Simulation summary

K2Si2O5 (space group I213, cubic); r2SCAN; calculated density: 2.44 g cm⁻³; energy relative to the most stable decomposition products: 84 meV atom⁻¹; crystal binding energy relative to isolated atoms: 5.46 eV/atom; vs lab value: K2Si2O5 (phase not stated): density 2.5 g/cm³